DFT results

Within PBEsol on HSE06 geometries, a substitutional Zn impurity paired with a lattice vacancy (Zn_Si–V_Si) in diamond cubic Si (charge -2, spin 1, about C3v symmetry, nucleus: Si with 4 Si at 2.36 to 2.37 Å, 3.98 Å from the atom with the most spin, mean of 6 alike) is found to have a net spin on the atom (in its Voronoi cell) of 0.025 electrons.